Computed values

| crystal | symmetry | system | theory | result |
|---|---|---|---|---|
| Ti₇CN₆ | C2/m, monoclinic | - | r2SCAN+rVV10 | density of states within about 0.4 eV of the Fermi level 0.385 states/eV per atom |
| Ti₄SiC₂S | Amm2, orthorhombic | - | GGA-PBEsol | density of states within about 0.4 eV of the Fermi level 0.341 states/eV per atom |
| ScCrO4 | I41/amd | - | HSE | density of states within about 0.4 eV of the Fermi level 0.004 states/eV per atom; largest spin moment on one atom 0.848 μB |
| UOSe | P4/nmm, tetragonal | neutral Li interstitial, 24-atom cell | HSE | density of states within about 0.4 eV of the Fermi level 0.113 states/eV per atom; spin polarisation near the Fermi level 93.68 %; net spin moment of the cell 17 μB; largest spin moment on one atom 1.761 μB |
| Au₄Ag₂Cd₂Sn | C2/m, monoclinic | - | r2SCAN+SOC | density of states within about 0.4 eV of the Fermi level 0.293 states/eV per atom |
| ScZr₄Se₈ | R-3m, rhombohedral | neutral Zr vacancy (site 2 of 2), 26-atom cell | HSE | density of states within about 0.4 eV of the Fermi level 0.264 states/eV per atom |
| ZrTaIr₂Si₂ | P2₁/m, monoclinic | Ta-site Sc, 1 in 4 | HISS | density of states within about 0.4 eV of the Fermi level 0.328 states/eV per atom |
| Y₂PtZn₅ | P2₁/m, monoclinic | - | r2SCAN+D3(BJ)-ATM+SOC | density of states within about 0.4 eV of the Fermi level 0.465 states/eV per atom |
| Hf₃Ta₄NbC₈ | P2/m, monoclinic | neutral C vacancy (next to 3 Hf and 3 Ta), 32-atom cell | HSE | density of states within about 0.4 eV of the Fermi level 0.259 states/eV per atom |
| Sr₂Ni₄GaGe | P2₁/m, monoclinic | - | r²SCAN | density of states within about 0.4 eV of the Fermi level 0.451 states/eV per atom |
| Ti2Pt2Se5Te3 | P3m1 | - | rVV10 | density of states within about 0.4 eV of the Fermi level 0.543 states/eV per atom; spin polarisation near the Fermi level 8.77 %; largest spin moment on one atom 0.186 μB |
| ordered WTe₁.₇₅S₀.₂₅ | Pm, monoclinic | - | HSE06+D3(BJ) | density of states within about 0.4 eV of the Fermi level 0.163 states/eV per atom; energy of mixing from WTe2 and WS2 in the Pmn21 structure 37.32 meV/atom |
| CoPdZn6 | P4/mmm | - | r²SCAN | density of states within about 0.4 eV of the Fermi level 0.478 states/eV per atom |
| karelianite (V₂O₃) | - | O-site Br, 1 in 24 | vdW-DF2 | density of states within about 0.4 eV of the Fermi level 0.704 states/eV per atom; spin polarisation near the Fermi level 80.74 %; net spin moment of the cell 32.82 μB; largest spin moment on one atom 2.008 μB |
| Mg₃Ru₂Ga₃ | P-62m, hexagonal | - | WC | density of states within about 0.4 eV of the Fermi level 0.479 states/eV per atom |
| Ti₂TaNbC₄ | I4/mmm, tetragonal | - | HSE | density of states within about 0.4 eV of the Fermi level 0.234 states/eV per atom |
| Tl4SSe | P-1 | - | GGA-PBEsol | density of states within about 0.4 eV of the Fermi level 0.112 states/eV per atom; shear modulus (Hill average) 9.60 GPa; Young's modulus (Hill average) 24.97 GPa; Poisson's ratio (Hill average) 0.300; longitudinal speed of sound in a polycrystal 1.984 km/s; transverse speed of sound in a polycrystal 1.059 km/s |
| Sr₂LuWO₆ | C2/m, monoclinic | - | r²SCAN | density of states within about 0.4 eV of the Fermi level 0.370 states/eV per atom |
| In₄Ga₂P₃Sb₃ | P1, triclinic | neutral In vacancy (site 4 of 4), 36-atom cell | LDA | density of states within about 0.4 eV of the Fermi level 0.243 states/eV per atom |
| RuNi₂Cu₃ | Pm, monoclinic | - | HSE | density of states within about 0.4 eV of the Fermi level 0.529 states/eV per atom |
| Ti₂NbZn₃ | P4/mmm, tetragonal | Ti-site vanadium, 1 in 8 | r²SCAN | density of states within about 0.4 eV of the Fermi level 0.532 states/eV per atom; spin polarisation near the Fermi level -0.84 %; net spin moment of the cell 3.045 μB; largest spin moment on one atom 2.113 μB |
| Hf₃PdNi₂Al₃ | P-62m, hexagonal | Ni-site Co, 16.7% Co | HSE | density of states within about 0.4 eV of the Fermi level 0.275 states/eV per atom |
| Ti₃TaC | C2/m, monoclinic | C-site N, 1 in 6 | HSE | density of states within about 0.4 eV of the Fermi level 0.619 states/eV per atom |
| HfZr₂TaN₄ | P-6m2, hexagonal | neutral Hf-on-Ta antisite defect, 32-atom cell | HSE | density of states within about 0.4 eV of the Fermi level 0.255 states/eV per atom |
| BaInTeO₆ | P312, trigonal | neutral O vacancy, 27-atom cell | LDA | density of states within about 0.4 eV of the Fermi level 0.571 states/eV per atom |
| MgNi₂Cu₃ | R-3m, rhombohedral | - | GGA-PBEsol | density of states within about 0.4 eV of the Fermi level 0.651 states/eV per atom; shear modulus (Hill average) 60.90 GPa; Young's modulus (Hill average) 160.5 GPa; elastic constant C11 241.4 GPa; elastic constant C12 118.2 GPa; elastic constant C13 82.35 GPa |
| TiAl3-type Pd3In | I4/mmm | Ni substituting for In, 1 in 8 | HSE | density of states within about 0.4 eV of the Fermi level 0.360 states/eV per atom; spin polarisation near the Fermi level -4.31 %; net spin moment of the cell 1.142 μB; largest spin moment on one atom 1.086 μB |
| Pd₉Al₂Bi | P4/mmm, tetragonal | Pd-site Cu (site 1 of 4), 1 in 36 | HSE | density of states within about 0.4 eV of the Fermi level 0.373 states/eV per atom |
| Ga₂Al₄N₃As₃ | P3m1, trigonal | neutral As-on-N antisite defect (next to 4 Al), 36-atom cell | optB88-vdW | density of states within about 0.4 eV of the Fermi level 0.091 states/eV per atom |
| Cr₃C₂ | R-3c, rhombohedral | Cr-site W, 1 in 24 | r²SCAN | density of states within about 0.4 eV of the Fermi level 0.977 states/eV per atom |
| CaAg₂Zn₂ | I4/mmm, tetragonal | neutral Ag vacancy, 25-atom cell | r2SCAN+D3(BJ)-ATM | density of states within about 0.4 eV of the Fermi level 0.428 states/eV per atom |
| Co₄Pt₅Cu | P4/mmm, tetragonal | - | r²SCAN | density of states within about 0.4 eV of the Fermi level 0.769 states/eV per atom; spin polarisation near the Fermi level -57.38 %; largest spin moment on one atom 2.186 μB |